Task: estimate the RPBE//rev-vdW-DF2 result for SiICH3(a) → CH3(a) + SiI(a) at the Si-terminated MoSi2(112) surface, tetragonal polymorph (remark: the surface itself rearranges).
Answer: forward barrier Ea,fwd, referenced to the adsorbed reactant 1.25 eV

Task: estimate the r2SCAN+rVV10//rev-vdW-DF2 result for the surface reaction RuO3(OH)(ads) + H(ads) → RuO3(ads) + H2O(ads) on Ru(10-15) (remark: this method puts whole depositions too far uphill).
Answer: ΔEr (each adsorbed species calculated separately) 0.24 eV

Q: What does rev-vdW-DF2 give for HCO on Rh(111) (remark: some starts fell apart, so it may be short-lived)?
A: The shortest C-Rh distance (adsorbate C, surface Rh) is 2.08 Å, the shortest O-Rh distance (adsorbate O, surface Rh) is 2.07 Å, the intramolecular C–H bond length of the adsorbed species is 1.11 Å and the intramolecular C–O bond length of the adsorbed species is 1.29 Å.

Task: estimate the r2SCAN result for a Zn atom (bonded to 4 O at 1.97 to 2.04 Å) in amorphous multicomponent oxide with In, Ga and Zn cations in a mole ratio of 1:1:4 (defect-free, quenched sample 3) (remark: such values missed their lab check; a learned potential made the glass; the sign means little, as η is near 1).
Answer: ⁶⁷Zn NQCC (C_Q) 11.4 MHz and asymmetry ηQ of the quadrupole coupling tensor 0.98

Task: estimate the PBE0-D3(BJ)//ωB97X-D3(BJ) result for gaseous SnH3(SiH3) (name: trihydrido(silyl)tin) (remark: not checked against measurements; the ion is at best metastable).
Answer: adiabatic electron affinity 0.07 eV and vertical detachment energy of the anion 1.24 eV

Task: estimate the HSE06 result for V_O + 2 H near the a-Al2O3/a-InGa3Zn2O8 interface (1.2 Å into the amorphous Al2O3 from interface 1) (remark: one site in one model; the glass itself may hold the carrier; the passivant doesn't stay bonded at the defect; includes a wider rearrangement of the stack; its depth differs with its charge; this method missed its lab check).
Answer: +4/+2 trap level above the valence band edge of amorphous InGa3Zn2O8 2.58 eV

Task: estimate the PBEsol result for Pca2₁ ZrO2 with Gd on 12.5% and Ta on 12.5% of the cation sites (stress-free, one quasi-random Zr24Gd4Ta4O64 cell) (remark: not checked against measurements; uncertain, as one strain is very soft).
Answer: isotropic aggregate bulk modulus, (KV + KR)/2 190 GPa and Hill shear modulus, GH 95 GPa

Q: What does rev-vdW-DF2 on r2SCAN+rVV10 geometries give for 1T-SnS2 monolayer, free-standing, with adjacent upper-face and lower-face S vacancies at minimum separation and one Pt atom (remark: the same calculation in r2SCAN+rVV10 missed its lab check)?
A: The binding strength at the deepest site, measured from the isolated atom (positive if bound) is 6.18 eV, the penetration transition-state energy vs. free atom is -4.79 eV, the energy of the most strongly bound site measured from the adatom state on the pristine sheet is -1.20 eV and the transition-state energy for passing through the sheet, relative to an adatom on the pristine sheet is 0.19 eV.

Task: estimate the r2SCAN on r2SCAN+rVV10 geometries result for a surface Ta atom (bonded to 5 N, and to S of the adsorbate; 0.6 Å below the adsorbate-free surface's top heavy atom; one of 2 alike) beside reacted H2S (split into SH (on Ta) and H (on Ta)) on distorted cubic TaN(100) without adsorbates (coverage 0.65 per nm²) (remark: the thin slab distorts; the surface is metastable, as it has a lower form; other products may be lower).
Answer: net Bader charge of the tantalum atom in the ground state 1.79 e and atoms-in-molecules (AIM) charge on Ta with the core vacancy present and its charge counted 1.31 e

Task: estimate the r2SCAN ΔSCF on HSE06 geometries result for a Si atom (bonded to 4 O at 1.58 to 1.78 Å; 2.9 Å from the defect's centre; 0.5 Å into the amorphous SiO2 from the interface) at an O vacancy (charge +2; 1.7 Å into the amorphous SiO2 from the interface) in a stack of a-Al2O3 on a-SiO2 (remark: atoms' shifts narrowly missed their lab check; one small model of the interface; atoms move off their sites; not converged with the cell's size; the frozen core made Si's shifts 12% too large in test molecules).
Answer: Si 2p core-level shift (CLS) referenced to the same atom in the defect-free cell 1.91 eV

Q: What does ωB97M-V//ωB97X-D3(BJ) give for the dissociation of FeI3⁻ into FeI2⁻ and I in the gas phase (remark: not checked against measurements; unsure, as CCSD(T) disagrees)?
A: The 0 K dissociation energy is 2.88 eV.

Q: What does transition-state theory on r2SCAN+rVV10 give for the reaction NH2* + phenol → OPh* + NH3 on a-Si3N4 with 4.3 NH2/nm² and 4.3 NH/nm² (1.16 nm² cell, gas at 10 Pa) (remark: this method missed its lab check on sticking probabilities; its edge-sharing tetrahedra may be unusually reactive; one patch of a glass that a learned potential made; the slab has a lower form; with estimated vibrations)?
A: The Arrhenius activation energy at 250 °C, relative to the adsorbed state is 1.25 eV, the log10 of the prefactor of the reaction from the adsorbed state in s⁻¹ at 250 °C is 12.3, the log10 k_fwd (k_fwd in s⁻¹, adsorbed reactant) at 250 °C is 0.3, the decadic logarithm of the reverse reaction rate constant, k in s⁻¹, at 250 °C is -0.7 and the lg of the reactive collision probability at the surface at 250 °C is -7.7.